Simulation summary

r²SCAN+D3(BJ) predicts that tetragonal S2Si has a total energy with respect to the Ibam structure of -0.360 meV atom⁻¹.